DFT results

Calculations on an Au2Ag8Zn(110) slab (space group C2/m) (slab thickness = 7.8 Å) with r2SCAN+SOC (remark: doubtful: it includes the strain energy of another functional's geometry) yield a surface energy of 1.11 J/m2.
Calculations on an AgAl(100) slab (space group C2/m) (slab thickness = 12.2 Å) with r2SCAN+D3(BJ)+SOC (remark: doubtful: it includes the strain energy of another functional's geometry) yield a surface energy of 1.49 J/m2.